Simulation summary

r2SCAN gives TiNbC2 [R-3m] a ρph(300 K) along the best-conducting direction (r2SCAN, SOC-corrected where applicable) of 18.11 μΩ-cm.

r2SCAN predicts that AlB2-type vanadium diboride has a ρph(300 K) along the best-conducting direction (r2SCAN, SOC-corrected where applicable) of 6.42 μΩ-cm.

r2SCAN gives Zr4SiN2 [Cmcm] a ρph(300 K) along the best-conducting direction (r2SCAN, SOC-corrected where applicable) of 45.02 μΩ-cm.

r2SCAN predicts that CaHo2Zn3 [P4/mmm] has a ρph(300 K) along the best-conducting direction (r2SCAN, SOC-corrected where applicable) of 39.56 μΩ-cm.

r2SCAN gives Ti8C5 [R-3m] a ρph(300 K) along the best-conducting direction (r2SCAN, SOC-corrected where applicable) of 40.79 μΩ-cm.

r2SCAN predicts that LaNi2AsN [Cmcm] has a ρph(300 K) along the best-conducting direction (r2SCAN, SOC-corrected where applicable) of 34.31 μΩ-cm.

r2SCAN predicts that Nb2CP MAX phase has a ρph(300 K) along the best-conducting direction (r2SCAN, SOC-corrected where applicable) of 16.51 μΩ-cm.

r2SCAN predicts that PdP4 [P21/c] has a ρph(300 K) along the best-conducting direction (r2SCAN, SOC-corrected where applicable) of 56.72 μΩ-cm.

r2SCAN predicts that Ba5ScO6 [C2/m] has a ρph(300 K) along the best-conducting direction (r2SCAN, SOC-corrected where applicable) of 42.32 μΩ-cm.

r2SCAN predicts that CaAgSi2 [Cmcm] has a ρph(300 K) along the best-conducting direction (r2SCAN, SOC-corrected where applicable) of 12.85 μΩ-cm.

r2SCAN predicts that BaPd2In [Pmmn] has a ρph(300 K) along the best-conducting direction (r2SCAN, SOC-corrected where applicable) of 8.07 μΩ-cm.

r2SCAN predicts that Ti4Al2CO [P-3m1] (spin-orbit: if heavy) has a ρph(300 K) along the best-conducting direction (r2SCAN, SOC-corrected where applicable) of 27.06 μΩ-cm, a resistivity anisotropy ρ_max/ρ_min (r2SCAN, with any spin-orbit correction) of 5.18, a Ziman resistivity ρe-ph at T = 77 K (r²SCAN plus SOC correction, if any) of 2.95 μΩ-cm, a d ln ρe-ph/dT at T = 300 K (r2SCAN, SOC-corrected where applicable) of 0.424 % per K, a τ_Drude (300 K, r2SCAN, SOC-corrected where applicable) of 16.7 fs and an ωp (r2SCAN + SOC correction, if any) of 2.81 eV.